compound, space group, functional, remark, result
LiAgGe2, P-6m2, PBEsol, without LO-TO splitting, ω_max(Γ) 382 1/cm
SrAu2F12, P-4m2, rev-vdW-DF2, -, calculated direct band gap 1.656 eV